DFT results

1. Mo (110), bare, reaction Mo(CO)6 → Mo(CO)5* + CO* at a full inhibitor layer of HCOOH (bound by HCOOH → CHO2* + ½ H2; 7.2 per nm²), less one molecule per cell,, 1.54 nm² surface unit cell, gas-phase pressure of 10 Pa: transition-state theory on r2SCAN+rVV10 (remark: not checked against measurements; from a constrained structure, not a true saddle; the inhibitors move aside, over an unknown barrier; the top may be a constrained point on the way into the layer; with estimated vibrations) log10 of the net rate per site in s⁻¹ at 150 °C, ignoring competing reactions -11.8, log10 of the net rate per site in s⁻¹ at 250 °C, ignoring competing reactions -10.0, log10 of the net rate per site in s⁻¹ at 350 °C, ignoring competing reactions -8.7
2. wurtzite CoO(0001) with 5.7 bridging OH per nm² (a model of cobalt's native oxide), reaction [C6H6N]* + MoCl5 → Cl* + [C6H6N]MoCl4 at a full inhibitor layer of aniline (bound by aniline + OH* → C6H6N* + H2O; 3.6 per nm²), less one molecule per cell,, 1.40 nm² cell, gas at 10 Pa: transition-state theory on rev-vdW-DF2//r2SCAN+rVV10 (remark: not checked against measurements; from a constrained structure, not a true saddle; its electronic state is in doubt; other bonds change too; the reference layer relaxed to a lower form; this method nearly closes the oxide's gap; with estimated vibrations) log10 of the net rate per site in s⁻¹ at 250 °C, ignoring competing reactions 4.1
3. amorphous HfO2 with 6.7 OH per nm², reaction [C4H9S]* + Hf(MeCp)2Me(OMe) → Me* + [C4H9S]Hf(MeCp)2(OMe) (Hf(MeCp)2Me(OMe) = methoxo(methyl)bis(methylcyclopentadienyl)hafnium) at a full inhibitor layer of butanethiol (bound by BuSH + OH* → C4H9S* + H2O; 3.3 per nm²), less one molecule per cell,, 1.19 nm² cell, gas at 10 Pa: transition-state theory on optB88-vdW//r2SCAN+rVV10 (remark: not checked against measurements; one patch of a glass that a learned potential made; with estimated vibrations) log10 of the net rate per site in s⁻¹ at 150 °C, ignoring competing reactions -14.7, log10 of the net rate per site in s⁻¹ at 250 °C, ignoring competing reactions -11.2, log10 of the net rate per site in s⁻¹ at 350 °C, ignoring competing reactions -8.8
4. bare TiN(100), reaction Mo(cht)(CO)3 → Mo(cht)(CO)2* + CO* (Mo(cht)(CO)3 = tricarbonyl(cycloheptatriene)molybdenum), 1.16 nm² cell, gas at 10 Pa: transition-state theory on r2SCAN+rVV10 (remark: this method missed its lab check on sticking probabilities; the adsorbed molecule has a nearly broken bond; the product can fall back, so it assumes a further step that takes 1 s) log10 of the net rate per site in s⁻¹ at 150 °C, ignoring competing reactions -2.6, log10 of the net rate per site in s⁻¹ at 250 °C, ignoring competing reactions 0.3, log10 of the net rate per site in s⁻¹ at 350 °C, ignoring competing reactions 2.1, log10 of the net rate per site in s⁻¹ at 450 °C, ignoring competing reactions 2.4
5. W (110), bare, reaction Hf(NMe2)4 → Hf(NMe2)3* + NMe2* (Hf(NMe2)4 = tetrakis(dimethylamido)hafnium) at a full inhibitor layer of trimethoxy(phenyl)silane (bound by SiPh(OMe)3 → SiC9H13O3* + ½ H2; 1.3 per nm²), 1.48 nm² surface unit cell, gas-phase pressure of 10 Pa: transition-state theory on rev-vdW-DF2//r2SCAN+rVV10 (remark: not checked against measurements; the product can fall back, so it assumes a further step that takes 1 s; with estimated vibrations) log10 of the net rate per site in s⁻¹ at 150 °C, ignoring competing reactions -10.5, log10 of the net rate per site in s⁻¹ at 250 °C, ignoring competing reactions -10.9, log10 of the net rate per site in s⁻¹ at 350 °C, ignoring competing reactions -12.3
6. Co (0001), bare, reaction MoO2Cl2 → MoO2Cl* + Cl* at a full inhibitor layer of ethanol (bound by EtOH → C2H5O* + ½ H2; 5.4 per nm²), 1.47 nm² surface unit cell, gas-phase pressure of 10 Pa: transition-state theory on rev-vdW-DF2//r2SCAN+rVV10 (remark: not checked against measurements; from a constrained structure, not a true saddle; the adsorbed precursor is ionized, so this holds only at about one per cell; the inhibitors move aside, over an unknown barrier; the product can fall back, so it assumes a further step that takes 1 s; the top may be a constrained point on the way into the layer; with estimated vibrations) log10 of the net rate per site in s⁻¹ at 250 °C, ignoring competing reactions -5.2, log10 of the net rate per site in s⁻¹ at 400 °C, ignoring competing reactions -7.0, log10 of the net rate per site in s⁻¹ at 550 °C, ignoring competing reactions -8.1
7. amorphous Al2O3 with 7.2×10¹⁴ OH/cm², reaction O-H* + MoOCl4 → O-MoOCl3* + HCl at a full inhibitor layer of (dimethylamino)trimethylsilane (bound by SiMe3(NMe2) + H* → SiC3H9* + C2H7N; 2.7 per nm²), 1.11 nm² surface unit cell, gas-phase pressure of 10 Pa: transition-state theory on rev-vdW-DF2//r2SCAN+rVV10 (remark: not checked against measurements; one patch of a glass that a learned potential made; the slab has a lower form; with estimated vibrations) log10 of the net rate per site in s⁻¹ at 250 °C, ignoring competing reactions -8.1, log10 of the net rate per site in s⁻¹ at 400 °C, ignoring competing reactions -6.4, log10 of the net rate per site in s⁻¹ at 550 °C, ignoring competing reactions -5.2
8. bare C54-TiSi2(001), reaction [C5H7O2]* + Ru(tmm)(CO)3 → [C5H7O2]Ru(tmm)(CO)2* + CO (Ru(tmm)(CO)3 = tricarbonyl(trimethylenemethane)ruthenium) at a full inhibitor layer of acetylacetone (enol) (bound by Hacac → C5H7O2* + H*; 2.6 per nm²), 1.57 nm² cell, gas at 10 Pa: transition-state theory on rev-vdW-DF2//r2SCAN+rVV10 (remark: not checked against measurements; a higher saddle may lie on the way; from a constrained structure, not a true saddle; the slab has a lower form; with estimated vibrations) log10 of the net rate per site in s⁻¹ at 150 °C, ignoring competing reactions -30.0, log10 of the net rate per site in s⁻¹ at 250 °C, ignoring competing reactions -24.7, log10 of the net rate per site in s⁻¹ at 350 °C, ignoring competing reactions -21.1
9. amorphous Si3N4 with 4.3 NH2 and 4.3 NH per nm², reaction N-H* + AlEt3 → N-AlEt2* + C2H6 (AlEt3 = triethylaluminium), 1.16 nm² cell, gas at 10 Pa: transition-state theory on r2SCAN+rVV10 (remark: this method missed its lab check on sticking probabilities; its edge-sharing tetrahedra may be unusually reactive; one patch of a glass that a learned potential made; the slab has a lower form) log10 of the net rate per site in s⁻¹ at 150 °C, ignoring competing reactions 2.1, log10 of the net rate per site in s⁻¹ at 250 °C, ignoring competing reactions 3.8, log10 of the net rate per site in s⁻¹ at 350 °C, ignoring competing reactions 3.7, log10 of the net rate per site in s⁻¹ at 450 °C, ignoring competing reactions 2.9
10. bare Ru(0001), reaction AlMe2(OiPr) → AlMe(OiPr)* + Me* (AlMe2(OiPr) = isopropoxodimethylaluminium) at a full inhibitor layer of (dimethylamino)trimethylsilane (bound by SiMe3(NMe2) → SiC5H14N* + ½ H2; 1.9 per nm²), 1.57 nm² cell, gas at 10 Pa: transition-state theory on r2SCAN+rVV10 (remark: not checked against measurements; from a constrained structure, not a true saddle; the inhibitors move aside, over an unknown barrier; the product can fall back, so it assumes a further step that takes 1 s; the top may be a constrained point on the way into the layer; with estimated vibrations) log10 of the net rate per site in s⁻¹ at 150 °C, ignoring competing reactions -3.3, log10 of the net rate per site in s⁻¹ at 250 °C, ignoring competing reactions -3.2, log10 of the net rate per site in s⁻¹ at 350 °C, ignoring competing reactions -3.6
11. amorphous TiO2 with 4.1×10¹⁴ OH/cm², reaction [C6H6N]* + Ru(tmm)(CO)3 → [C6H6N]Ru(tmm)(CO)2* + CO (Ru(tmm)(CO)3 = tricarbonyl(trimethylenemethane)ruthenium) at a full inhibitor layer of aniline (bound by aniline + OH* → C6H6N* + H2O; 2.7 per nm²), less one molecule per cell,, 1.46 nm² surface unit cell, gas-phase pressure of 10 Pa: transition-state theory on rev-vdW-DF2//r2SCAN+rVV10 (remark: not checked against measurements; from a constrained structure, not a true saddle; one patch of a glass that a learned potential made; with estimated vibrations) log10 of the net rate per site in s⁻¹ at 150 °C, ignoring competing reactions -16.0, log10 of the net rate per site in s⁻¹ at 250 °C, ignoring competing reactions -13.1, log10 of the net rate per site in s⁻¹ at 350 °C, ignoring competing reactions -11.1
12. Cu (111), bare, reaction Hf(NMe2)4 → C8H23HfN4* + H* (by C-H scission; Hf(NMe2)4 = tetrakis(dimethylamido)hafnium) at a full inhibitor layer of methanethiol (bound by MeSH → CH3S* + ½ H2; 6.1 per nm²), less one molecule per cell,, 1.48 nm² surface unit cell, gas-phase pressure of 10 Pa: transition-state theory on rev-vdW-DF2//r2SCAN+rVV10 (remark: not checked against measurements; a product has no bond to the surface, and might desorb; assumes that the H is carried off; the inhibitors move aside, over an unknown barrier; with estimated vibrations) log10 of the net rate per site in s⁻¹ at 150 °C, ignoring competing reactions -9.6, log10 of the net rate per site in s⁻¹ at 250 °C, ignoring competing reactions -8.8, log10 of the net rate per site in s⁻¹ at 350 °C, ignoring competing reactions -8.2
13. amorphous SiO2 with 4.1×10¹⁴ OH/cm², reaction Ru(chd)(CO)3 → Ru(chd)(CO)2* + CO (Ru(chd)(CO)3 = tricarbonyl(1,3-cyclohexadiene)ruthenium) at a full inhibitor layer of trimethoxy(propyl)silane (bound by Si(nPr)(OMe)3 + H* → SiC5H13O2* + CH4O; 2.8 per nm²), less one molecule per cell,, 1.45 nm² surface unit cell, gas-phase pressure of 10 Pa: transition-state theory on r2SCAN+rVV10 (remark: not checked against measurements; an unconfirmed saddle; one patch of a glass that a learned potential made; the separated products may be too high; the slab has a lower form; with estimated vibrations) log10 of the net rate per site in s⁻¹ at 150 °C, ignoring competing reactions -12.3, log10 of the net rate per site in s⁻¹ at 250 °C, ignoring competing reactions -10.3, log10 of the net rate per site in s⁻¹ at 350 °C, ignoring competing reactions -8.9
14. (110)-oriented silicon terminated with one hydrogen per topmost surface atom, reaction Si-H* + PCl3 → Si-PCl2* + HCl, 1.25 nm² surface unit cell, gas-phase pressure of 10 Pa: transition-state theory on optB88-vdW//r2SCAN+rVV10 (remark: r2SCAN+rVV10 missed its lab check on sticking probabilities; with estimated vibrations) log10 of the net rate per site in s⁻¹ at 150 °C, ignoring competing reactions -16.7, log10 of the net rate per site in s⁻¹ at 250 °C, ignoring competing reactions -13.4, log10 of the net rate per site in s⁻¹ at 350 °C, ignoring competing reactions -11.1, log10 of the net rate per site in s⁻¹ at 450 °C, ignoring competing reactions -9.4
15. amorphous MoO3 with 4.1 OH per nm² (a model of molybdenum's native oxide), reaction O-H* + MoO2Br2 → O-MoO2Br* + HBr, 1.46 nm² cell, gas at 10 Pa: transition-state theory on r2SCAN+rVV10 (remark: this method missed its lab check on sticking probabilities; an upper limit; from a constrained structure, not a true saddle; one patch of a glass that a learned potential made; with estimated vibrations) log10 of the net rate per site in s⁻¹ at 150 °C, ignoring competing reactions -2.2, log10 of the net rate per site in s⁻¹ at 250 °C, ignoring competing reactions -2.0, log10 of the net rate per site in s⁻¹ at 350 °C, ignoring competing reactions -1.8, log10 of the net rate per site in s⁻¹ at 450 °C, ignoring competing reactions -1.7
16. Ge(100)-(2×1), with one H on each dimer atom, reaction Ge-H* + PH3 → Ge-PH2* + H2, 1.28 nm² cell, gas at 10 Pa: transition-state theory on rev-vdW-DF2//r2SCAN+rVV10 (remark: this method missed its lab check on sticking probabilities; with estimated vibrations) log10 of the net rate per site in s⁻¹ at 150 °C, ignoring competing reactions -18.5, log10 of the net rate per site in s⁻¹ at 250 °C, ignoring competing reactions -14.6, log10 of the net rate per site in s⁻¹ at 350 °C, ignoring competing reactions -12.0, log10 of the net rate per site in s⁻¹ at 450 °C, ignoring competing reactions -10.1
17. hydroxylated m-ZrO2(-111) with 4.5 bridging OH/nm², reaction O-H* + HfCl4 → O-HfCl3* + HCl at a full inhibitor layer of trimethoxy(propyl)silane (bound by Si(nPr)(OMe)3 + H* → SiC5H13O2* + CH4O; 2.3 per nm²), 1.33 nm² surface unit cell, gas-phase pressure of 10 Pa: transition-state theory on rev-vdW-DF2//r2SCAN+rVV10 (remark: not checked against measurements; other bonds change too; with estimated vibrations) log10 of the net rate per site in s⁻¹ at 150 °C, ignoring competing reactions -13.5, log10 of the net rate per site in s⁻¹ at 250 °C, ignoring competing reactions -11.1, log10 of the net rate per site in s⁻¹ at 350 °C, ignoring competing reactions -9.5
18. Si0.5Ge0.5(100)-2×1 surface with one hydrogen atom bonded to each end of every dimer, reaction Mo(CO)6 → Mo(CO)5* + CO, 1.22 nm² surface unit cell, gas-phase pressure of 10 Pa: transition-state theory on rev-vdW-DF2//r2SCAN+rVV10 (remark: this method missed its lab check on sticking probabilities; one random arrangement of the alloy) log10 of the net rate per site in s⁻¹ at 150 °C, ignoring competing reactions -11.7, log10 of the net rate per site in s⁻¹ at 250 °C, ignoring competing reactions -9.3, log10 of the net rate per site in s⁻¹ at 350 °C, ignoring competing reactions -7.7, log10 of the net rate per site in s⁻¹ at 450 °C, ignoring competing reactions -6.4
19. Cu2O(100) model of the Cu native oxide, with 5.6 bridging OH sites per nm², reaction O-H* + Ru(tmm)(CO)3 → O-Ru(CO)3(tmm·H)* (Ru(tmm)(CO)3 = tricarbonyl(trimethylenemethane)ruthenium) at a full inhibitor layer of 3-hexyne (bound by hexyne + H* → C6H11*; 2.8 per nm²), less one molecule per cell,, 1.43 nm² surface unit cell, gas-phase pressure of 10 Pa: transition-state theory on rev-vdW-DF2//r2SCAN+rVV10 (remark: not checked against measurements; the product can fall back, so it assumes a further step that takes 1 s; with estimated vibrations) log10 of the net rate per site in s⁻¹ at 150 °C, ignoring competing reactions -18.0, log10 of the net rate per site in s⁻¹ at 250 °C, ignoring competing reactions -17.2, log10 of the net rate per site in s⁻¹ at 350 °C, ignoring competing reactions -16.7